Computed values

surface reaction Al(CH3)3Cl_ads → Al(CH3)2Cl_ads + CH3_ads over Ru(0001) by optB88-vdW//rev-vdW-DF2 (remark: the same calculation in rev-vdW-DF2 missed its lab check; a bond is so stretched that an adsorbate may be little more than its pieces) -> activation barrier from the adsorbed reactant 0.13 eV
reaction Rh(MeCp)(chd)* → Rh(cyclo[CH2CHCHCHCHCH])(MeCp)* + H* on Rh(211), chd: 1,3-cyclohexadiene by rev-vdW-DF2 (remark: this method missed its lab check; an adsorbate's ring lies on the surface, and has nearly left its metal; DFT didn't follow the whole path) -> activation barrier from the adsorbed reactant 0.10 eV